According to transition-state theory on r2SCAN+rVV10, a lone copper adatom at a B step on Cu(111) whose edge has silicon in every second site (remark: this method missed its lab check on barriers; the added element's arrangement is assumed; only a scale, as the barrier is under 3 kT) has a rate per path of hopping on the terrace (250 °C) of 1.9e+11 s⁻¹ and a rate per path of hopping on the terrace (400 °C) of 3.2e+11 s⁻¹. At the transition-state theory on PBEsol level, a single Rh adatom at an Ti-substituted A-type step of Rh(111), with every second edge atom replaced by Ti (remark: the same calculation in r2SCAN+rVV10 missed its lab check on barriers; the added element's arrangement is assumed) shows a rate per path of hopping on the terrace (25 °C) of 2.1e+08 s⁻¹, a rate per path of hopping on the terrace (100 °C) of 1.4e+09 s⁻¹, a rate per path of hopping on the terrace (250 °C) of 1.1e+10 s⁻¹ and a rate per path of hopping on the terrace (400 °C) of 3.7e+10 s⁻¹. According to transition-state theory on PBEsol, a single Ir adatom at a B step (with a triangular microfacet), with Mn in every second site of its edge, of Ir(111) (remark: the same calculation in r2SCAN+rVV10 missed its lab check on barriers; the adatom is metastable, as it's lower once it enters or rearranges the surface; the added element's arrangement is assumed) has a rate per path of hopping on the terrace (25 °C) of 530000 s⁻¹, a rate per path of hopping on the terrace (100 °C) of 1.2e+07 s⁻¹, a rate per path of hopping on the terrace (250 °C) of 3.9e+08 s⁻¹ and a rate per path of hopping on the terrace (400 °C) of 2.8e+09 s⁻¹. At the transition-state theory on PBEsol level, an isolated Ru adatom at the B-type step of Ru(0001), triangular microfacet, with every third step-edge site occupied by Cu (remark: the same calculation in r2SCAN+rVV10 missed its lab check on barriers; functionals disagree on its spin; the added element's arrangement is assumed) shows a rate per path of hopping on the terrace (25 °C) of 0.16 s⁻¹, a rate per path of hopping on the terrace (100 °C) of 76 s⁻¹, a rate per path of hopping on the terrace (250 °C) of 86000 s⁻¹ and a rate per path of hopping on the terrace (400 °C) of 4.2e+06 s⁻¹.